Simulation summary

one vanadium atom on an unsupported 1T-phase ZrS<sub>2</sub> monolayer with one sulfur vacancy on the upper side (as adsorbed, incident from above) was studied in r²SCAN+rVV10 (remark: the spin state depends on the k-mesh), where its Hirshfeld-partitioned spin magnetization on V equals 2.73 Bohr magnetons and its total spin moment of the cell equals 1 Bohr magnetons.